DFT results

Q: What does PBE give for the MgPb (110) surface in P4/mmm, tetragonal (15.7 Å slab)?
A: The DOS within ~0.2 eV of EF is 0.484 states/eV per atom.